Calculated properties

We ran optB88-vdW on a two-dimensional structure of HfSSe [P2/m] (3 layers) and found that its electron affinity is 5.4 eV. When the (10-10) surface of SiGe [P63mc] (13.6 Å film, hydrogen-capped) is calculated with HSE06@PBE, the calculated band gap is 1.2 eV. Experiment gives Si0.5Ge0.5 (alloy, amorphous) an optical gap of 1.43 eV (film, hydrogenated a-Si,Ge:H, about 50 at.% Ge, magnetron sputtered, Tauc plot). We ran PBE on a Sb_{Cd} center (site 2 of 2) in CdAlGaS4 [P2] (1 in 4) (remark: doubtful: the moment doesn't fit the electron count, so bands are partly filled on this k-mesh) and found that its net spin moment of the cell is 0.706 μB and its largest spin moment on one atom is 0.197 μB. When a (11-20)-oriented surface of Si3Ge2Sn [P3m1] (4.0 Å film, hydrogen-capped) is calculated with PBEsol, the distance between the film's outermost nuclei other than H is 2.198 Å and the shortest distance between two atoms other than H is 2.348 Å. We ran optB88-vdW on a two-dimensional structure of W2Mo3S3Se7 [Cm] (1 layer) (remark: doubtful: it includes the strain energy of another functional's geometry) and found that its formation energy is -0.7 eV/atom. When a N_{i}× center in Ag5Pb2O6 [P-31m] (26-atom cell) is calculated with PBE+D3(BJ), the density of states within about 0.4 eV of the Fermi level is 0.166 states/eV per atom. We ran PET-MAD-S 1.6+D3(BJ) (machine-learned potential) on a (11-20)-oriented surface of hexagonal ZnS (7.6 Å film) and found that its surface energy is 0.7 J/m2. We ran rev-vdW-DF2 on a sheet of ScGeBiTe4 [R3m] (1 layer) (remark: doubtful) and found that its electron affinity is 5.0 eV. We ran LDA on a Cu_{i}× center in Zr3Si3N8 [R3] (28-atom cell, from the pure elements) (remark: doubtful: it includes the strain energy of another functional's geometry) and found that its formation energy is 2.9 eV. When a (11-20)-oriented surface of NaLi5P2 [P3m1] (6.5 Å film) is calculated with LDA, the ionization energy is 3.6 eV. We ran r²SCAN on a v_{Mo}× center in double perovskite Ba2ZnMoO6 (40-atom cell, from the pure elements) and found that its formation energy is 16.9 eV. When a Sb_{Ge} center (next to 4 Ge) in Ge3C [P-3m1] (1 in 24) is calculated with r2SCAN+D3(BJ), the density of states within about 0.4 eV of the Fermi level is 0.161 states/eV per atom.